Simulation summary

a-Al2O3 with 7.2 F/nm², aniline adsorbed, 1.11 nm² surface unit cell
functional: r²SCAN+rVV10
remark: includes a rearrangement of the surface; one patch of a glass that a learned potential made; the slab has a lower form
shortest N–Al distance between the molecule and the surface (N in the molecule, Al in the surface): 2.03 Å
largest N-C bond stretch on adsorption: 5 %
Bader charge of the adsorbate: 0.07 e